Formula	System	Functional	Remark	Enthalpy change of the reaction at 298 K [eV]
reaction Al(CH3CH(CH2)CH3)3(g) + Ru(dmbd)(CO)3(g) → RuAl(s) + dmbd(g) + 3 CH3C(CH2)CH3(g) + 3 CO(g) + 3/2 H2(g)	dmbd: 2,3-dimethylbutadiene	ωB97M-V with measured sublimation enthalpies and rev-vdW-DF2's formation energy of the solid	this method missed its lab check	2.21